{"compound": "trigonal ordered ZrS0.25Se1.5Te0.25", "space_group": "P3m1", "system": "biaxial ε_∥ = +1%, (0001) plane", "method": "GFN1-xTB (tight binding)", "remark": "doubtful: it relaxed to a cell whose proportions differ from the given one's by over 8%", "calculated electronic band gap [eV]": 0.00}
{"compound": "trigonal VGaCGe", "space_group": "P3m1", "system": "external pressure of 3 GPa", "method": "revPBE", "calculated electronic band gap [eV]": 0.00}
{"compound": "monoclinic Sn3CdO4", "space_group": "Cm", "method": "HSE06@PBE", "calculated electronic band gap [eV]": 1.32}
{"compound": "In2Ga3AlN6", "space_group": "Pm", "method": "WC", "calculated electronic band gap [eV]": 0.51}
{"compound": "trigonal ordered Cd0.5Zn0.5O", "space_group": "P3m1", "method": "HSE03", "calculated electronic band gap [eV]": 0.94}
{"compound": "monoclinic ordered GeS0.75Se1.25", "space_group": "C2", "system": "biaxial ε_∥ = +1%, (001) plane", "method": "PBE0@PBE", "calculated electronic band gap [eV]": 3.48}
{"compound": "rock-salt PbTe", "space_group": "Fm-3m", "system": "+1% uniaxial strain along [001]", "method": "GW (G₀W₀@PBE)", "calculated electronic band gap [eV]": 1.16, "expt.": "unstrained PbTe (Fm-3m): band gap 0.32 eV (298 K)"}
{"compound": "PbMoO3", "space_group": "Pm-3m", "system": "at 20 GPa", "method": "HSEsol", "calculated electronic band gap [eV]": 0.00}
{"compound": "monoclinic ZrHfLaRbO6", "space_group": "Cm", "method": "HSE06@PBE", "calculated electronic band gap [eV]": 5.25}
{"compound": "rhombohedral BiSbSe3", "space_group": "R3m", "method": "DFT-PBEsol", "remark": "doubtful: the gap is so narrow that the bands may be crossed or inverted", "calculated electronic band gap [eV]": 0.07}
{"compound": "trigonal Al2Ge2O5", "space_group": "P-3m1", "system": "fixed Sc2Ge2O5 cell", "method": "DFT-PBE", "calculated electronic band gap [eV]": 0.74}
{"compound": "orthorhombic ordered Hf0.25Zr0.25Ti0.5Se2", "space_group": "Pmm2", "system": "applied [100]–[010] shear of +3.6%", "method": "HSEsol", "calculated electronic band gap [eV]": 0.45}